Calculated properties

MACE-MPA-0 (machine-learned potential) predicts that a (010) slab of Mg₂O₇Ta₂ (P-1, No. 2) (d_slab = 5.1 Å) has a surface energy of 0.9 J m⁻².
MS-PBEl gives the (11-20) surface of PtAuAg2 (P-6m2) (7.0 Å film) (remark: doubtful: it includes the strain energy of another functional's geometry) a surface energy of 1.2 J m⁻².
HSE06 gives a (11-20) slab of BaPPd (P-6m2, No. 187) (d_slab = 10.4 Å) (remark: doubtful: it includes the strain energy of another functional's geometry) a surface energy of 0.8 J m⁻².
r²SCAN predicts that a (001) slab of In₂LaRh (Cmcm, No. 63) (d_slab = 15.8 Å) has a surface energy of 1.2 J m⁻².
HSE06 gives a (110) slab of ordered TaW₀.₈Mo₀.₂ (P4/mmm, No. 123) (d_slab = 9.1 Å) (remark: doubtful: it includes the strain energy of another functional's geometry) a surface energy of 3.1 J m⁻².
HISS predicts that the (100) surface of Y2Al3Si2 (C2/m) (14.9 Å film) (remark: doubtful: it includes the strain energy of another functional's geometry) has a surface energy of 1.4 J m⁻².
LDA gives a (010) slab of AsGa₄NP₂ (Cm, No. 8) (d_slab = 9.3 Å) (remark: doubtful: it includes the strain energy of another functional's geometry) a surface energy of 0.8 J m⁻².
r²SCAN predicts that a (110) slab of Sc₄Y (I4/m, No. 87) (d_slab = 10.4 Å) has a surface energy of 1.3 J m⁻².
vdW-DF-C09 gives a (100) slab of AuGa₂IrLa (P4/nmm, No. 129) (d_slab = 6.4 Å) (remark: doubtful: it includes the strain energy of another functional's geometry) a surface energy of 1.5 J m⁻².
LDA predicts that a (11-20) slab of As₂CuPdSr₂ (P-6m2, No. 187) (d_slab = 4.2 Å) (remark: doubtful: it includes the strain energy of another functional's geometry) has a surface energy of 1.2 J m⁻².
vdW-DF3-opt1 gives a (001) slab of CaF₆In (Fm-3m, No. 225) (d_slab = 8.6 Å) (remark: doubtful: it includes the strain energy of another functional's geometry) a surface energy of 0.3 J m⁻².
BEEF-vdW predicts that the (110) surface of ZrPd4Zn5 (P4/mmm) (8.7 Å film) (remark: doubtful: it includes the strain energy of another functional's geometry) has a surface energy of 1.2 J m⁻².
SevenNet-0 (machine-learned potential) predicts that a (001) slab of Cd₃Cl₂O₂ (P2₁/c, No. 14) (d_slab = 8.9 Å) has a surface energy of 0.4 J m⁻².
PET-MAD-S 1.6+D3(BJ) (machine-learned potential) gives a (110) slab of chalcopyrite lithium aluminum telluride (d_slab = 20.2 Å) a surface energy of 0.5 J m⁻².
r²SCAN gives a (11-20) slab of LiPbYb (P-6m2, No. 187) (d_slab = 7.3 Å) a surface energy of 0.9 J m⁻².
r²SCAN predicts that the (100) surface of Ti2TaW2Mo4 (C2/m) (6.4 Å film) has a surface energy of 3.2 J m⁻².